r2SCAN predicts that AgMgF4 (P21/c) has a Vzz(Ag) of 15.9 ×10²¹ V/m², an EFG asymmetry parameter η at the Ag site of 0.89, a Vzz(Mg) of -0.60 ×10²¹ V/m², an EFG asymmetry parameter η at the Mg site of 0.37, a magnitude of the Mg quadrupole coupling constant of 2.89 MHz and a highest NQR transition frequency for Mg of 0.845 MHz.
r²SCAN+rVV10 gives InAgBaTe₃ (P2₁/m) a distance between nearest silver atoms of 2.83 Å, an Ag–Te nearest-neighbor distance of 2.84 Å, an In–Te nearest-neighbor distance of 2.87 Å and a Ba–Te nearest-neighbor distance of 3.51 Å.
r²SCAN+rVV10 predicts that C₁₄H₁₄Cl₂N₂O₄ (P2₁) has a volume of 10.2 Å³ per atom.
HSE06 gives Al2SnBr8 (C2/m) a calculated minimum direct energy gap of 4.20 eV, a calculated band gap including spin-orbit coupling of 3.77 eV and a calculated smallest same-k valence-to-conduction gap with SOC of 4.08 eV.